Simulation summary

Na2CdSnTe4 (space group I-42m) / HSE06+D3 / net magnetization 0.0 μB/atom
CoO2H (space group Pnma) / r2SCAN+rVV10 / net magnetization 0.0 μB/atom
Cr2Ga3Y3O12 (space group Ia-3d) / r2SCAN+U (remark: the magnetic order is undecided) / net magnetization 0.0 μB/atom
TiMgScB6 (space group P6mm) / r²SCAN / net magnetization 0.0 μB/atom
SnOF2 (space group C2/c) / r²SCAN / net magnetization 0.0 μB/atom
CsTlNi2Cr3O12 (space group P213) / r2SCAN+U (remark: the magnetic order is undecided) / net magnetization 0.0 μB/atom
Sc8O (space group P-3m1) / r²SCAN (remark: the magnetic order is undecided) / net magnetization 0.6 μB/atom
PdSe2 (space group Pnnm) / r²SCAN / net magnetization 0.0 μB/atom
ZnLa2BaTeS4 (space group I4/mcm) / r²SCAN / net magnetization 0.0 μB/atom
GaFeN2 (space group I-42d) / r2SCAN+rVV10 / net magnetization 0.0 μB/atom
Ag2Ni3Mn3FePt(AsO4)2(PO4)4 (space group P2) / r2SCAN+U (remark: the magnetic order is undecided) / net magnetization 0.0 μB/atom
Ta7Ca6N14 (space group P-1) / r²SCAN / net magnetization 0.0 μB/atom
MoNb3 (space group Fm-3m) / r²SCAN / net magnetization 0.0 μB/atom
Sn4InSb5 (space group R3m) / r2SCAN+rVV10 / net magnetization 0.0 μB/atom
TaOF3 (space group I4/m) / r2SCAN+rVV10 / net magnetization 0.0 μB/atom
WTa (space group Fd-3m) / r²SCAN / net magnetization 0.0 μB/atom
LiNbO2F2 (space group Pc) / r2SCANh / net magnetization 0.0 μB/atom
Ge4Te3Se (space group R-3m) / r2SCAN+rVV10 / net magnetization 0.0 μB/atom
ZnCuLi4Si2 (space group P-6m2) / r²SCAN / net magnetization 0.0 μB/atom
Bi4PtTe3 (space group R3m) / r2SCAN+rVV10 / net magnetization 0.0 μB/atom
MoHf2O6 (space group P-1) / r2SCAN+U (remark: the magnetic order is undecided) / net magnetization 0.2 μB/atom
CuYLa4 (space group Cmcm) / r²SCAN / net magnetization 0.0 μB/atom
Fe3Se (space group Pmmn) / r²SCAN (remark: the magnetic order is undecided) / net magnetization 2.0 μB/atom
IrZnSbS2 (space group Pca21) / r2SCAN+rVV10 / net magnetization 0.0 μB/atom
BiSr2F2 (space group I4/mmm) / r2SCAN+rVV10 / net magnetization 0.0 μB/atom
GeO2 (space group Pa-3) / r²SCAN / net magnetization 0.0 μB/atom
Rh5NbMg4 (space group P4/m) / r²SCAN / net magnetization 0.0 μB/atom
Y4CoSc3W4O24 (space group P1) / r2SCAN+rVV10 / net magnetization 0.0 μB/atom
ZnLu2S4 (space group P63mc) / r²SCAN / net magnetization 0.0 μB/atom
Rb3CuO2F2 (space group Immm) / HSEsol / net magnetization 0.0 μB/atom
Cu3Sn2Sb (space group P63/mmc) / r²SCAN / net magnetization 0.0 μB/atom
KPt2Zn2 (space group I4/mmm) / r²SCAN / net magnetization 0.0 μB/atom